bare Si(100) in the p(2×2) buckled-dimer reconstruction, reaction Ge2H6 → GeH2(GeH3)* + H*, 1.18 nm² cell, gas at 10 Pa by transition-state theory on r²SCAN+rVV10 (remark: this method missed its lab check on sticking probabilities; a lower path may exist; with estimated vibrations) → Arrhenius activation energy referenced to the adsorbed state at 250 °C 0.26 eV, log10(A / s⁻¹) for the reaction from the adsorbed state at 250 °C 14.0, base-10 logarithm of the unimolecular rate constant from the adsorbed state in s⁻¹ at 250 °C 11.5, base-10 logarithm of the reverse rate coefficient in s⁻¹ at 250 °C -6.2, log10 of the reaction probability at 250 °C 0.0
bare TiN(100) slab, reaction RuO4 → RuO3* + O* at a full inhibitor layer of pivalic acid (bound by tBuCOOH → C5H9O2* + ½ H2; 3.9 per nm²), 1.78 nm² cell, gas at 10 Pa by transition-state theory on optB88-vdW//r²SCAN+rVV10 (remark: not checked against measurements; each molecule is taken to wait as the bound ion; from a constrained structure, not a true saddle; its electronic state is in doubt; the adsorbed precursor is ionized, so this holds only at about one per cell; the reference layer relaxed to a lower form; the top may be a constrained point on the way into the layer; with estimated vibrations) → Arrhenius activation energy referenced to the adsorbed state at 250 °C 1.58 eV, base-10 logarithm of the unimolecular rate constant from the adsorbed state in s⁻¹ at 250 °C -3.2
a-SiO2 slab with 4.1 surface OH per nm², reaction O-H* + Ru(tmm)(CO)3 → O-Ru(CO)3(tmm·H)* (Ru(tmm)(CO)3 = tricarbonyl(trimethylenemethane)ruthenium) at a full inhibitor layer of tris(dimethylamino)(methyl)silane (bound by SiMe(NMe2)3 + H* → SiC5H15N2* + C2H7N; 1.4 per nm²), 1.45 nm² cell, gas at 10 Pa by transition-state theory on rev-vdW-DF2//r²SCAN+rVV10 (remark: not checked against measurements; from a constrained structure, not a true saddle; one patch of a glass that a learned potential made; the slab has a lower form; with estimated vibrations) → Arrhenius activation energy referenced to the adsorbed state at 250 °C 1.41 eV, base-10 logarithm of the unimolecular rate constant from the adsorbed state in s⁻¹ at 250 °C -1.6, base-10 logarithm of the reverse rate coefficient in s⁻¹ at 250 °C 5.0, log10(r_fwd / s⁻¹) per site at 250 °C, reverse reaction neglected -10.4
a-Si3N4 with 4.3 NH2/nm² and 4.3 NH/nm², reaction N-H* + Hf(NMe2)4 → N-Hf(NMe2)3* + HNMe2 (Hf(NMe2)4 = tetrakis(dimethylamido)hafnium) at a full inhibitor layer of butylamine (bound by BuNH2 → C4H11N*; 1.7 per nm²), less one molecule per cell,, 1.16 nm² cell, gas at 10 Pa by transition-state theory on r²SCAN+rVV10 (remark: not checked against measurements; its edge-sharing tetrahedra may be unusually reactive; one patch of a glass that a learned potential made; the slab has a lower form; with estimated vibrations) → Arrhenius activation energy referenced to the adsorbed state at 250 °C 0.38 eV, log10(A / s⁻¹) for the reaction from the adsorbed state at 250 °C 13.1, base-10 logarithm of the unimolecular rate constant from the adsorbed state in s⁻¹ at 250 °C 9.5, log10 of the reaction probability at 250 °C -0.6
clean Cu(111), reaction [C6H13S]* + Hf(NMe2)4 → NMe2* + [C6H13S]Hf(NMe2)3 (Hf(NMe2)4 = tetrakis(dimethylamido)hafnium) at a full inhibitor layer of hexanethiol (bound by HexSH → C6H13S* + ½ H2; 6.1 per nm²), 1.48 nm² cell, gas at 10 Pa by transition-state theory on optB88-vdW//r²SCAN+rVV10 (remark: not checked against measurements; a surface atom is drawn up, over an unknown barrier; an inhibitor lifts off the surface, over an unknown barrier; from a constrained structure, not a true saddle; with estimated vibrations) → Arrhenius activation energy referenced to the adsorbed state at 250 °C 3.25 eV, base-10 logarithm of the unimolecular rate constant from the adsorbed state in s⁻¹ at 250 °C -21.4, log10 of the reaction probability at 250 °C -35.5
clean Ru(0001), reaction Hf(MeCp)2Me(OMe) → C14H19HfO* + H* (by C-H scission; Hf(MeCp)2Me(OMe) = methoxo(methyl)bis(methylcyclopentadienyl)hafnium) at a full inhibitor layer of butanal (bound by butanal → C4H7O* + ½ H2; 3.8 per nm²), 1.57 nm² cell, gas at 10 Pa by transition-state theory on rev-vdW-DF2//r²SCAN+rVV10 (remark: not checked against measurements; the inhibitors move aside, over an unknown barrier; with estimated vibrations) → Arrhenius activation energy referenced to the adsorbed state at 250 °C 1.50 eV, base-10 logarithm of the unimolecular rate constant from the adsorbed state in s⁻¹ at 250 °C -3.9, log10 of the reaction probability at 250 °C -17.0
clean W(110), reaction HfI4 → HfI3* + I* at a full inhibitor layer of acetylacetone (enol) (bound by Hacac → C5H7O2* + ½ H2; 2.7 per nm²), less one molecule per cell,, 1.48 nm² cell, gas at 10 Pa by transition-state theory on optB88-vdW//r²SCAN+rVV10 (remark: not checked against measurements; with estimated vibrations) → Arrhenius activation energy referenced to the adsorbed state at 250 °C 0.59 eV, base-10 logarithm of the unimolecular rate constant from the adsorbed state in s⁻¹ at 250 °C 7.4, base-10 logarithm of the reverse rate coefficient in s⁻¹ at 250 °C 11.0, log10(r_fwd / s⁻¹) per site at 250 °C, reverse reaction neglected 3.9
clean Mo(110), reaction Mo(PhEt)2 → C16H19Mo* + H* (by C-H scission; Mo(PhEt)2 = bis(ethylbenzene)molybdenum) at a full inhibitor layer of pyridine (bound by pyridine → C5H4N* + ½ H2; 4.6 per nm²), less one molecule per cell,, 1.54 nm² cell, gas at 10 Pa by transition-state theory on optB88-vdW//r²SCAN+rVV10 (remark: not checked against measurements; a spectator ligand has slipped on or left its metal; with estimated vibrations) → Arrhenius activation energy referenced to the adsorbed state at 250 °C 1.43 eV, base-10 logarithm of the unimolecular rate constant from the adsorbed state in s⁻¹ at 250 °C -1.3, base-10 logarithm of the reverse rate coefficient in s⁻¹ at 250 °C 1.6
a-HfO2 slab with 6.7 surface OH per nm², reaction MoCl5 → MoCl4* + Cl* at a full inhibitor layer of bis(dimethylamino)dimethylsilane (bound by SiMe2(NMe2)2 + H* → SiC4H12N* + C2H7N; 1.7 per nm²), 1.19 nm² cell, gas at 10 Pa by transition-state theory on optB88-vdW//r²SCAN+rVV10 (remark: not checked against measurements; a higher saddle may lie on the way; an unconfirmed saddle; one patch of a glass that a learned potential made; with estimated vibrations) → Arrhenius activation energy referenced to the adsorbed state at 400 °C 0.42 eV, base-10 logarithm of the unimolecular rate constant from the adsorbed state in s⁻¹ at 400 °C 8.1, log10(r_fwd / s⁻¹) per site at 400 °C, reverse reaction neglected 1.3
amorphous Al2O3 with 7.2 OH per nm², reaction B2H6 → B2H6* (in which its B-H bond parts), 1.11 nm² cell, gas at 10 Pa by transition-state theory on optB88-vdW//r²SCAN+rVV10 (remark: r2SCAN+rVV10 missed its lab check on sticking probabilities; includes a surface proton's move; one patch of a glass that a learned potential made; the slab has a lower form; with estimated vibrations) → Arrhenius activation energy referenced to the adsorbed state at 250 °C 0.42 eV, base-10 logarithm of the unimolecular rate constant from the adsorbed state in s⁻¹ at 250 °C 7.9, log10(r_fwd / s⁻¹) per site at 250 °C, reverse reaction neglected 1.8
amorphous Si2N2O with surface coverages of 1.7 nm⁻² for NH2, 3.4 nm⁻² for OH and 3.4 nm⁻² for NH, reaction O-H* + SiH3Cl → O-SiH3* + HCl, 1.18 nm² cell, gas at 10 Pa by transition-state theory on HSE06-D3(BJ)//r²SCAN+rVV10 (remark: r2SCAN+rVV10 missed its lab check on sticking probabilities; its edge-sharing tetrahedra may be unusually reactive; one patch of a glass that a learned potential made; the slab has a lower form; with estimated vibrations) → Arrhenius activation energy referenced to the adsorbed state at 250 °C 0.63 eV, base-10 logarithm of the unimolecular rate constant from the adsorbed state in s⁻¹ at 250 °C 5.7, base-10 logarithm of the reverse rate coefficient in s⁻¹ at 250 °C 6.7, log10 of the reaction probability at 250 °C -6.2